Calculated properties

We ran r²SCAN+rVV10 on U2Mo (P6/mmm) and found that its total density of states (TDOS) at EF is 1.334 per eV per atom. We ran r²SCAN on rhombohedral Mg2Ti3C2O3 (R-3m) and found that its total density of states (TDOS) at EF is 0.20 per eV per atom.